Calculated properties

crystal  space group  case  theory  result
Sr2LuBiO6  Fm-3m, cubic  -  DFT-PBEsol  highest zone-centre vibration of the computed cell 747.5 cm⁻¹
Sb2S2Te  C2/m, monoclinic  -  HSE06+D3(BJ)  highest zone-centre vibration of the computed cell 279.5 cm⁻¹
La4SnPb3O4  I4mm  -  DFT-PBEsol  highest zone-centre vibration of the computed cell 497.1 cm⁻¹; energy of mixing from LaSnO and LaPbO in the P4/nmm structure 1.730 meV/atom
H2AsPZrO6  P3, trigonal  -  HSE06+D3  highest zone-centre vibration of the computed cell 2557 cm⁻¹
CsBaBr3  R-3c, rhombohedral  same cell size and shape as CsPbBr3  B3LYP  highest zone-centre vibration of the computed cell 159.4 cm⁻¹
YCuO3  R-3c, rhombohedral  -  MACE-MPA-0 (machine-learned potential)  highest zone-centre vibration of the computed cell 553.0 cm⁻¹
KRbAsOF5  Imm2, orthorhombic  -  r2SCAN+D4  highest zone-centre vibration of the computed cell 874.1 cm⁻¹; energy of mixing from Rb2AsOF5 and K2AsOF5 in the I4mm structure 4.529 meV/atom
Ag2Al2SeS3  C2, monoclinic  -  DFT-r2SCAN  highest zone-centre vibration of the computed cell 437.4 cm⁻¹; energy of mixing from AgAlSe2 and AgAlS2 in the I-42d structure 3.283 meV/atom